amorphous SiO2 with 4.1 OH/nm², reaction O-H* + Zr(NMe2)4 → O-Zr(NMe2)3* + HNMe2 (Zr(NMe2)4 = tetrakis(dimethylamido)zirconium) at a full inhibitor layer of (dimethylamino)trimethylsilane (bound by SiMe3(NMe2) + H* → SiC3H9* + C2H7N; 2.8 per nm²), less one molecule per cell,, surface cell area 1.45 nm², p = 10 Pa
functional: transition-state theory on HSE06-D3(BJ)//r2SCAN+rVV10
remark: not checked against measurements; from a constrained structure, not a true saddle; one patch of a glass that a learned potential made; the slab has a lower form; with estimated vibrations
kB T² d ln k/dT for the reaction from the adsorbed state at 250 °C: 0.34 eV
log10 of the forward rate constant from the adsorbed state (s⁻¹) at 250 °C: 6.5
log10 of the rate constant of the reverse reaction in s⁻¹ at 250 °C: 0.8
log10 of the reactive sticking coefficient at 250 °C: -5.4